According to AM05, ScAlO3 in R3c has a calculated VBM–CBM gap of 4.75 eV.
At the DFT-PBEsol level, HfZrNb2N4 in Pmmm shows a N(E) within ~0.2 eV of E_F of 0.453 states/eV per atom.